DFT results

Task: estimate the transition-state theory on rev-vdW-DF2//r2SCAN+rVV10 result for the reaction Ru(dmbd)(CO)3 → Ru(dmbd)(CO)3* (between the inhibitors; Ru(dmbd)(CO)3 = tricarbonyl(2,3-dimethylbutadiene)ruthenium) at a full inhibitor layer of acetylacetone (enol) (bound by Hacac → C5H7O2* + ½ H2; 2.5 per nm²), less one molecule per cell, on Ru (0001), bare (1.57 nm² cell, gas at 10 Pa) (remark: not checked against measurements; from a constrained structure, not a true saddle; other bonds change too; the top may be a constrained point on the way into the layer; with estimated vibrations).
Answer: log10 of the site-normalised net rate (s⁻¹) at 150 °C, parallel reactions not considered -0.8, log10 of the site-normalised net rate (s⁻¹) at 250 °C, parallel reactions not considered -1.1 and log10 of the site-normalised net rate (s⁻¹) at 350 °C, parallel reactions not considered -1.3

Q: What does transition-state theory on r2SCAN+rVV10 give for the reaction OH* + phenol → OPh* + H2O on amorphous SiO2 with 4.1 OH per nm² (1.45 nm² cell, gas at 10 Pa) (remark: this method missed its lab check on sticking probabilities; one patch of a glass that a learned potential made; the adsorbed and transition states count from slightly different forms of the surface; the slab has a lower form)?
A: The log10 of the site-normalised net rate (s⁻¹) at 150 °C, parallel reactions not considered is -4.9, the log10 of the site-normalised net rate (s⁻¹) at 250 °C, parallel reactions not considered is -4.1, the log10 of the site-normalised net rate (s⁻¹) at 350 °C, parallel reactions not considered is -3.6 and the log10 of the site-normalised net rate (s⁻¹) at 450 °C, parallel reactions not considered is -3.2.

Q: What does transition-state theory on optB88-vdW//r2SCAN+rVV10 give for the reaction N-H* + Mo(NtBu)2(NMe2)2 → N-Mo(NtBu)2(NMe2)* + HNMe2 (Mo(NtBu)2(NMe2)2 = bis(tert-butylimido)bis(dimethylamido)molybdenum) on a-Si3N4 slab terminated by NH2 (4.3 nm⁻²) and NH (4.3 nm⁻²) (2.33 nm² cell, gas at 10 Pa) (remark: r2SCAN+rVV10 missed its lab check on sticking probabilities; its edge-sharing tetrahedra may be unusually reactive; one patch of a glass that a learned potential made; the slab has a lower form)?
A: The log10 of the site-normalised net rate (s⁻¹) at 150 °C, parallel reactions not considered is 1.2, the log10 of the site-normalised net rate (s⁻¹) at 250 °C, parallel reactions not considered is 0.1, the log10 of the site-normalised net rate (s⁻¹) at 350 °C, parallel reactions not considered is -0.8 and the log10 of the site-normalised net rate (s⁻¹) at 450 °C, parallel reactions not considered is -1.3.

Task: estimate the transition-state theory on rev-vdW-DF2//r2SCAN+rVV10 result for the reaction O-H* + Ru(EtCp)2 → O-Ru(EtCp)* + EtCpH (Ru(EtCp)2 = bis(ethylcyclopentadienyl)ruthenium) at a full inhibitor layer of (dimethylamino)trimethylsilane (bound by SiMe3(NMe2) + H* → SiC3H9* + C2H7N; 2.7 per nm²), less one molecule per cell, on amorphous Al2O3 with 7.2 OH per 100 Å² of surface (1.11 nm² cell, gas at 10 Pa) (remark: not checked against measurements; an unconfirmed saddle; one patch of a glass that a learned potential made; the slab has a lower form; with estimated vibrations).
Answer: log10 of the site-normalised net rate (s⁻¹) at 150 °C, parallel reactions not considered -27.1, log10 of the site-normalised net rate (s⁻¹) at 250 °C, parallel reactions not considered -22.4 and log10 of the site-normalised net rate (s⁻¹) at 350 °C, parallel reactions not considered -19.2

Task: estimate the transition-state theory on r2SCAN+rVV10 result for the reaction Ti(NMe2)4 → C8H23N4Ti* + H* (by C-H scission; Ti(NMe2)4 = tetrakis(dimethylamido)titanium) on W (110), bare (1.13 nm² cell, gas at 10 Pa) (remark: this method missed its lab check on sticking probabilities).
Answer: log10 of the site-normalised net rate (s⁻¹) at 150 °C, parallel reactions not considered 4.2, log10 of the site-normalised net rate (s⁻¹) at 250 °C, parallel reactions not considered 4.2, log10 of the site-normalised net rate (s⁻¹) at 350 °C, parallel reactions not considered 4.1 and log10 of the site-normalised net rate (s⁻¹) at 450 °C, parallel reactions not considered 4.1

Task: estimate the transition-state theory on rev-vdW-DF2//r2SCAN+rVV10 result for the reaction O-H* + Hf(NMe2)4 → O-Hf(NMe2)3* + HNMe2 (Hf(NMe2)4 = tetrakis(dimethylamido)hafnium) at a full inhibitor layer of (dimethylamino)trimethylsilane (bound by SiMe3(NMe2) + H* → SiC3H9* + C2H7N; 2.5 per nm²) on amorphous HfO2 with 6.7 OH per 100 Å² of surface (1.19 nm² cell, gas at 10 Pa) (remark: not checked against measurements; a surface atom is drawn up, over an unknown barrier; one patch of a glass that a learned potential made; the top may be a constrained point on the way into the layer; with estimated vibrations).
Answer: log10 of the site-normalised net rate (s⁻¹) at 150 °C, parallel reactions not considered -16.4, log10 of the site-normalised net rate (s⁻¹) at 250 °C, parallel reactions not considered -14.3 and log10 of the site-normalised net rate (s⁻¹) at 350 °C, parallel reactions not considered -12.9